DFT results

TlAuS (space group Pmma, orthorhombic) was studied in DFT-r2SCAN, where its V/N equals 27.0 Å³/atom. Within DFT-r2SCAN, LaPt₂O₄ (space group I4₁/a, tetragonal) is found to have a V/N of 13.2 Å³/atom. MnSi₃P₅ (space group P1, triclinic) was studied in DFT-r2SCAN, where its V/N equals 15.8 Å³/atom. Within DFT-r2SCAN, BaBi₃O₄SeBr (space group P4/nmm, tetragonal) is found to have a V/N of 20.8 Å³/atom. ThFe₂P₂ (space group P3₂21, trigonal) was studied in DFT-r2SCAN, where its V/N equals 15.8 Å³/atom. Mg3Cd5Se16 (space group P1) was studied in r2SCAN+rVV10, where its V/N equals 23.6 Å³/atom. Within DFT-r2SCAN, KHgC4 (space group P6/mmm) is found to have a V/N of 18.1 Å³/atom. Within r2SCAN+rVV10, CuInSn₂S₄ (space group P2₁, monoclinic) is found to have a V/N of 24.5 Å³/atom. Within vdW-DF-cx, Sn₂WS₂ (space group P-6m2, hexagonal) is found to have a V/N of 21.7 Å³/atom. Pr3HfAs2F7 (space group P63/mmc) was studied in DFT-r2SCAN, where its V/N equals 16.0 Å³/atom. Ag3TaS4 (space group Pmn21) was studied in r2SCAN+rVV10, where its V/N equals 22.9 Å³/atom. Within r2SCAN+rVV10, HgCdAsP3 (space group C2) is found to have a V/N of 22.6 Å³/atom. SrTaN₂ (space group R-3m, rhombohedral) was studied in DFT-r2SCAN, where its V/N equals 13.2 Å³/atom. Ca2YCu3O6 (space group C2/m) was studied in DFT-r2SCAN, where its V/N equals 11.7 Å³/atom. Gd₃BiO₃ (space group C2/m, monoclinic) was studied in DFT-r2SCAN, where its V/N equals 19.6 Å³/atom. Within r2SCAN+rVV10, Cs₂PbGe (space group C2, monoclinic) is found to have a V/N of 44.0 Å³/atom.